First-principles data

Co1 Si2 in Fm-3m, fluorite-type structure, in compression along [110], other stresses relaxed; r2SCAN meta-GGA (remark: past the first instability in r2SCAN); Si–Si bond length (most elongated bond, 14% compressive strain) 3.244 Å; Si–Si bond length (most elongated bond, 16% compressive strain) 3.302 Å; Si–Si bond length (most elongated bond, 18% compressive strain) 3.365 Å; Si–Si bond length (most elongated bond, 20% compressive strain) 3.418 Å; Si–Si bond length (most elongated bond, 21% compressive strain) 3.448 Å; Si–Si bond length (most elongated bond, 22% compressive strain) 3.480 Å